DFT results

excess oxygen atom in a-W2N, mean over cells, at the most stable site | r2SCAN (remark: a learned potential made the glass) | distance from O to the nearest host atom 2.01 Å | coordination number of O 4
excess oxygen atom in a-Ta4N5, mean over cells, at the highest saddle of the easiest endless path | r2SCAN (remark: a learned potential made the glass) | distance from O to the nearest host atom 1.97 Å | coordination number of O 3.7
excess oxygen atom in a-Ta4N, mean over cells, at the most stable site | r2SCAN (remark: a most stable site has a host atom moved to another place, and a lower one may have been missed; a learned potential made the glass) | distance from O to the nearest host atom 2.08 Å | coordination number of O 4.7
an extra O atom in amorphous WSi2, mean over cells, at the most stable site | r2SCAN (remark: a learned potential made the glass) | distance from O to the nearest host atom 1.71 Å | coordination number of O 3
excess oxygen atom in a-Ta2N, mean over cells, at the most stable site | r2SCAN (remark: a most stable site has a host atom moved to another place, and a lower one may have been missed; a learned potential made the glass) | distance from O to the nearest host atom 2.04 Å | coordination number of O 3.7
excess oxygen atom in a-MoN, mean over cells, at the most stable site | r2SCAN (remark: a most stable site has a host atom moved to another place, and a lower one may have been missed; a learned potential made the glass) | distance from O to the nearest host atom 2.04 Å | coordination number of O 4